Crystal & Space group & Method & Result \\
\hline
Ba$_{2}$InGaS$_{5}$ & Cmc2$_{1}$ & r2SCAN+rVV10 & mean force-constant self-term for Ba 82 N/m; mean force-constant self-term for In 114 N/m; mean force-constant self-term for Ga 165 N/m; mean force-constant self-term for S 104 N/m \\
LiBeP & P4/nmm & r²SCAN & mean force-constant self-term for Li 34 N/m; mean force-constant self-term for Be 111 N/m; mean force-constant self-term for P 160 N/m \\
GaSiS3 & P-31m & r2SCAN+rVV10 & mean force-constant self-term for Ga 95 N/m; mean force-constant self-term for Si 317 N/m; mean force-constant self-term for S 150 N/m \\
CaNiGe & P4/nmm & r²SCAN & mean force-constant self-term for Ca 77 N/m; mean force-constant self-term for Ni 83 N/m; mean force-constant self-term for Ge 119 N/m \\
C$_{8}$H$_{6}$Br$_{2}$Cl$_{2}$CuN$_{4}$ & P2$_{1}$/c & r2SCAN+rVV10 & mean force-constant self-term for Cu 141 N/m; mean force-constant self-term for C 775 N/m; mean force-constant self-term for N 620 N/m; mean force-constant self-term for H 232 N/m; mean force-constant self-term for Br 62 N/m; mean force-constant self-term for Cl 155 N/m \\
Cs$_{2}$HgF$_{4}$ & I4/mmm & r²SCAN & mean force-constant self-term for Cs 32 N/m; mean force-constant self-term for Hg 164 N/m; mean force-constant self-term for F 48 N/m \\
SrCa$_{2}$O$_{3}$ & P$\bar{3}$m1 & r²SCAN & mean force-constant self-term for Sr 146 N/m; mean force-constant self-term for Ca 136 N/m; mean force-constant self-term for O 109 N/m \\
Fe$_{5}$B$_{2}$P & I4/mcm & r²SCAN & mean force-constant self-term for Fe 186 N/m; mean force-constant self-term for B 195 N/m; mean force-constant self-term for P 193 N/m \\
CdBeTe$_{2}$ & I$\bar{4}$2d & r2SCAN+rVV10 & mean force-constant self-term for Cd 82 N/m; mean force-constant self-term for Be 94 N/m; mean force-constant self-term for Te 124 N/m \\
rutile-type MgH$_{2}$ & - & r²SCAN & mean force-constant self-term for Mg 116 N/m; mean force-constant self-term for H 67 N/m \\
GaSbO$_{4}$ & I4$_{1}$md & r²SCAN & mean force-constant self-term for Ga 268 N/m; mean force-constant self-term for Sb 585 N/m; mean force-constant self-term for O 261 N/m \\
YInS$_{3}$ & P2$_{1}$/m & r2SCAN+rVV10 & mean force-constant self-term for Y 138 N/m; mean force-constant self-term for In 148 N/m; mean force-constant self-term for S 116 N/m \\
NaCrSe$_{2}$ & R$\bar{3}$m & r²SCAN & mean force-constant self-term for Na 33 N/m; mean force-constant self-term for Cr 156 N/m; mean force-constant self-term for Se 111 N/m \\
Na$_{8}$SnP$_{4}$ & Fd$\bar{3}$m & r²SCAN & mean force-constant self-term for Na 34 N/m; mean force-constant self-term for Sn 185 N/m; mean force-constant self-term for P 83 N/m \\
Ca$_{2}$YAgS$_{4}$ & P2/m & r²SCAN & mean force-constant self-term for Ag 12 N/m; mean force-constant self-term for Ca 90 N/m; mean force-constant self-term for Y 120 N/m; mean force-constant self-term for S 93 N/m \\
C$_{4}$H$_{8}$Cl$_{2}$NpO$_{3}$ & C2/c & r2SCAN+rVV10 & mean force-constant self-term for Np 762 N/m; mean force-constant self-term for H 230 N/m; mean force-constant self-term for C 800 N/m; mean force-constant self-term for O 326 N/m; mean force-constant self-term for Cl 67 N/m \\
LiSbO$_{3}$ & Pnna & r²SCAN & mean force-constant self-term for Li 54 N/m; mean force-constant self-term for Sb 599 N/m; mean force-constant self-term for O 242 N/m \\
Ca2MgSbAs & Cmc21 & r2SCAN+rVV10 & mean force-constant self-term for Ca 67 N/m; mean force-constant self-term for Mg 87 N/m; mean force-constant self-term for Sb 94 N/m; mean force-constant self-term for As 97 N/m \\
NZP-type KZr$_{2}$(PO$_{4}$)$_{3}$ & - & r²SCAN & mean force-constant self-term for K 33 N/m; mean force-constant self-term for Zr 398 N/m; mean force-constant self-term for P 1018 N/m; mean force-constant self-term for O 348 N/m \\
NaNd(SO$_{4}$)$_{2}$ & P$\bar{1}$ & r²SCAN & mean force-constant self-term for Na 32 N/m; mean force-constant self-term for Nd 214 N/m; mean force-constant self-term for S 1249 N/m; mean force-constant self-term for O 365 N/m \\
MnSb$_{2}$F$_{12}$ & P$\bar{1}$ & r2SCAN+U+rVV10 & mean force-constant self-term for Mn 157 N/m; mean force-constant self-term for Sb 799 N/m; mean force-constant self-term for F 164 N/m \\
cubic Zn$_{3}$N$_{2}$ & - & r²SCAN & mean force-constant self-term for Zn 134 N/m; mean force-constant self-term for N 183 N/m \\
Bi$_{2}$O$_{3}$ & P2$_{1}$/c & r²SCAN & mean force-constant self-term for Bi 221 N/m; mean force-constant self-term for O 142 N/m \\
CdZnSe2 & P3m1 & r2SCAN+rVV10 & mean force-constant self-term for Cd 103 N/m; mean force-constant self-term for Zn 85 N/m; mean force-constant self-term for Se 129 N/m \\